DFT results

* Zn6MoWN8 [Pm]: DFT (PBEsol) mean electron effective mass 1.45 electron masses
* monoclinic TiSiGe [P2/c, #13]: DFT (PBEsol) shortest distance between two atoms 2.496 Å
* orthorhombic ordered Si₀.₁₂₅Ge₀.₈₇₅ [Amm2, #38], As_Ge center (site 2 of 5), 1 out of 28: PET-MAD-S 1.6 (machine-learned potential) substitution energy 0.42 eV
* tetragonal Si₂GeC [P4̄m2, #115]: DFT (PBE) (remark: doubtful: it includes the strain energy of another functional's geometry) energy of mixing from SiGe and SiC in the F-43m structure 448.7 meV/atom
* orthorhombic TiN [Immm, #71], at a (110) biaxial strain of +1%: DFT (PBEsol) density of states within about 0.4 eV of the Fermi level 0.416 states/eV per atom
* cubic Cs₂SiF₆ [Fm3̄m, #225]: HSE06@PBE calculated band gap 9.38 eV
* Cu₂S, (001) slab, approximately 8 Å thick: r2SCAN meta-GGA electron affinity 3.52 eV
* CsB3H3 [Fm-3m]: DFT (PBEsol) calculated band gap 4.13 eV
* cubic ordered In₀.₇₅Ga₀.₂₅P [P4̄3m, #215], Hᵢ[0] center, 32-atom supercell, elemental reference states: DFT-LDA (remark: doubtful: it includes the strain energy of another functional's geometry) formation energy 1.24 eV
* Hg3Zn3Te2SSe3 [P31m]: Stillinger-Weber (force field) bulk modulus 62 GPa
* Sn2GeS2Se4, neutral Sn-on-Se antisite (site 3 of 4) in a sheet, 27-atom cell: r2SCAN meta-GGA electron affinity 4.88 eV
* Ti8Si5Ge3 [P2/m], neutral Ge vacancy (site 1 of 2), 32-atom cell: DFT (PBEsol) mean outward shift of the defect site's first shell of neighbours -0.038 Å, largest shift of a host atom 0.146 Å
* BiSbSe2Te [R3m], sheet, 1 layer: HSE06@PBE ionization potential 5.81 eV
* tetragonal Al₄CuRu(100) surface [P4/nmm, #129], film 8.3 angstroms in thickness: r2SCAN+SOC (remark: doubtful: it includes the strain energy of another functional's geometry) surface energy 1.35 J/m²
* monoclinic NbHf₃N₄(100) surface [C2/m, #12], film 5.2 angstroms in thickness: r2SCAN meta-GGA (remark: doubtful: it includes the strain energy of another functional's geometry) surface energy 3.05 J/m²
* GaAlNP [P3m1], (11-20) surface, 5.2 Å film: HSE06 hybrid DFT electron affinity 3.68 eV
* cubic Ga₃CdPt₂ [Pn3̄m, #224]: DFT (PBEsol) (remark: doubtful) density of states within about 0.4 eV of the Fermi level 0.383 states/eV per atom, energy of mixing from PtCd2 and PtGa2 in the Fm-3m structure 44.09 meV/atom
* cubic InN(110) surface [F4̄3m, #216], film 5.3 angstroms in thickness: DFT-LDA ionization potential 5.38 eV
* Ta4C5 [I4/m], (001) surface, 6.6 Å film: DFT (PBE) mean distance to the nearest neighbour 2.132 Å, distance between the film's outermost nuclei 4.760 Å, shortest distance between two atoms 2.077 Å
* orthorhombic VZrP(100) surface [Pnma, #62], film 6.6 angstroms in thickness: r2SCAN meta-GGA density of states within about 0.2 eV of the Fermi level 0.658 states/eV per atom
* rhombohedral Al₄RhCo(112̄0) surface [R3̄m, #166], film 4.1 angstroms in thickness: DFT (PBE) work function 4.31 eV
* trigonal ScGe₂SbTe₅ [P3m1, #156], S_Te center (next to 3 Sb), 1 out of 20: r2SCAN meta-GGA calculated widest gap near the Fermi level 0.353 eV, calculated gap between filled and empty levels 0.353 eV
* Zr₂N₂O, (001) slab, film thickness ~8 Å, plane indexed on the ordered lattice, S replacing the outermost O atoms: DFT (PBEsol) mean distance to the nearest neighbour 2.117 Å, height between the outermost atoms 8.951 Å, distance from a replaced site to the nearest atom of the rest of the film 2.410 Å
* rhombohedral Zr₂CN(112̄0) surface [R3̄m, #166], film 4.9 angstroms in thickness: optB88-vdW density of states within about 0.2 eV of the Fermi level 0.436 states/eV per atom